Computed values

formula & theory & remark & ΔE of dissociation at 0 K [eV] \\
\hline
the gas-phase dissociation CrO2Cl(NH2)⁺ → CrOCl(NH2)⁺ + O & ωB97M-V//ωB97X-D3(BJ) & not checked against measurements; unsure, as CCSD(T) disagrees; the double hybrid and the other functionals disagree; spin-contaminated & 2.85 \\